First-principles data

compound & symmetry & system & functional & remark & result \\
\hline
beta-Ga2O3 & C2/m & Li on Ga's site next to interstitial Li, charge -1, on the Ga site with 6 O at 1.94 to 2.08 Å, atom: O with 2 Ga at 1.79 Å and 1 Li at 1.83 Å, 1.8 Å from the defect & PBEsol ΔSCF on r2SCAN geometries & such values missed their lab check & O 1s core-level shift relative to the same site in the perfect crystal -1.21 eV; ΔEB(O 1s) relative to the perfect-crystal O site average -1.10 eV \\
CH3OH* → CH3* + OH* on CO/Ru(0001) (CO precoverage = 9.8 nm⁻²) & - & 1.02 nm² of surface per periodic cell & optB88-vdW//rev-vdW-DF2 & the same calculation in rev-vdW-DF2 missed its lab check on clean surfaces' barriers; the barrier may be too high, as the path starts above the reactants' lowest state & Ea from the adsorbed reactant 2.04 eV; reverse Ea relative to isolated adsorbed products 2.24 eV; energy of the activated complex relative to the reactant in the gas phase 0.92 eV; ΔEa,app (covered − clean), with gas-phase reference states 0.04 eV \\